SrCaMgPSb (space group Cmc21)
functional: HSE06
hole mass (harmonic mean over directions): 0.467 m_e
shear modulus (Hill average): 27.46 GPa
Young's modulus (Hill average): 67.83 GPa
Poisson's ratio (Hill average): 0.235
longitudinal speed of sound in a polycrystal: 4.735 km/s
transverse speed of sound in a polycrystal: 2.787 km/s

HgBeS2 (mercury beryllium sulfide) (space group Cm)
functional: GGA-PBEsol
remark: doubtful
mean electronic relative permittivity: 7.581
long-wavelength refractive index (mean over directions): 2.753

Ra2ZnSO6 (space group Fm-3m)
functional: HSE06
volume: 12.6 Å³ per atom

RbZnAs (rubidium zinc arsenide) (space group P-6m2)
functional: r²SCAN
mean electron effective mass: 0.08 electron masses

MgCd2Zn2O5 (magnesium cadmium zinc oxide) (space group R3m), (10-10)-plane biaxial strain: -2%
functional: r²SCAN
computed smallest direct gap: 0.665 eV

AlB2As3 (space group P3m1)
functional: HSE06
computed band gap: 1.02 eV

Cd2Zn3O5 (cadmium zinc oxide) (space group Imm2)
functional: DD-r²SCANH
computed band gap: 1.87 eV
experiment: Cd0.4Zn0.6O (alloy, wurtzite, P63mc): optical gap = 2.95 eV (direct, electrodeposited polycrystalline film, optical transmission)

Al2CO (aluminum monoxycarbide) (space group R-3m)
functional: AM05
volume: 10.0 Å³ per atom

LaHg3Al (space group I4mm), on the lattice of LaZn3Al
functional: r²SCAN
remark: without LO-TO splitting
highest zone-center phonon frequency: 425 cm⁻¹

TaTi3CN3 (space group P4mm)
functional: PET-OMat-S (machine-learned potential)
bulk modulus: 274 GPa

MgZn4S3Te2 (space group Imm2)
functional: vdW-DF-C09
mean electron effective mass: 0.14 electron masses

Pb2HfZrO6 (lead hafnium zirconium oxide) (space group P1), pressurized to 6 GPa
functional: rev-vdW-DF2
volume: 13.6 Å³ per atom

AgPF6 (silver hexafluorophosphate) (space group Fm-3m)
functional: HSE06+BSE
binding energy of the lowest direct exciton: 3.400 eV

HfV2N (hafnium vanadium nitride) (space group P4/nmm), in the HfTa2N lattice
functional: r²SCAN
remark: doubtful
lowest optical phonon at the zone centre (negative if imaginary): 88.16 cm⁻¹

intermetallic BaCdCu2Zn (space group I-4m2), in the BaCdAu2Zn lattice
functional: r²SCAN
remark: without LO-TO splitting
highest zone-center phonon frequency: 129 cm⁻¹

YLuO2H2 (space group P-4m2), on the lattice of LaYO2H2
functional: r²SCAN
lowest optical phonon at the zone centre (negative if imaginary): 61.83 cm⁻¹
mean electronic relative permittivity: 4.385
long-wavelength refractive index (mean over directions): 2.094
birefringence (extraordinary less ordinary index): 0.012

V4NbSi4 (vanadium niobium silicide) (space group I4/m)
functional: LDA
density of states within about 0.2 eV of the Fermi level: 0.886 states/eV per atom

Li2CdSnBr6 (lithium cadmium tin bromide) (space group R3), (10-10)-plane biaxial strain: -1.5%
functional: rev-vdW-DF2
computed band gap: 2.42 eV

intermetallic Ta2NbIr (space group P4/mmm)
functional: PET-OMat-S (machine-learned potential)
elastic constant C44: 65.52 GPa
Poisson's ratio (Hill average): 0.347
longitudinal speed of sound in a polycrystal: 4.539 km/s
transverse speed of sound in a polycrystal: 2.197 km/s
elastic Debye temperature: 285.2 K

BaAuGa3 (space group I4mm)
functional: GGA-PBEsol
lowest optical phonon at the zone centre (negative if imaginary): 67.23 cm⁻¹

LaRu2Cu2C (lanthanum ruthenium copper carbide) (space group P4/mmm)
functional: GGA-PBEsol
volume: 14.9 Å³ per atom

A15 Mo3Sn
functional: HSE06
remark: without LO-TO splitting
highest zone-center phonon frequency: 250 cm⁻¹

CdMg3SeTe3 (space group P3m1)
functional: r²SCAN
mean electron effective mass: 0.18 electron masses

MnRhPtGa (space group F-43m)
functional: AM05
net magnetic moment: 1.13 μB per atom

HfSi (hafnium monosilicide) (space group Fm-3m)
functional: r²SCAN
formation energy: -0.60 eV per atom
experiment: HfSi (Pnma): formation enthalpy = -142 kJ/mol (298 K)

intermetallic Pd6CuAg2Zn3 (space group P-1)
functional: PET-MAD-S 1.6 (machine-learned potential)
formation energy: -0.27 eV per atom

intermetallic Nb3In (space group P4/mmm)
functional: r²SCAN
remark: doubtful
mean Fermi velocity: 3.260 10⁵ m/s
Drude plasma energy (along c): 3.123 eV

Al4P2AsSb (space group P-42m)
functional: LDA
remark: without LO-TO splitting
highest zone-center phonon frequency: 403 cm⁻¹

NaTlZnS2 (sodium thallium zinc sulfide) (space group C2/m)
functional: r²SCAN
hole mass (harmonic mean over directions): 0.484 m_e

intermetallic RuAl2 (space group I4/mmm)
functional: r²SCAN
remark: without LO-TO splitting
highest zone-center phonon frequency: 457 cm⁻¹

YCd2SbO6 (space group R3)
functional: HSE06+BSE
refractive index at 589 nm with excitons: 2.128

MnCo2Ge (manganese cobalt germanide) (space group Fm-3m), (001)-plane biaxial strain: -4.5%
functional: PET-OMat-S (machine-learned potential)
lowest optical phonon at the zone centre (negative if imaginary): 199.4 cm⁻¹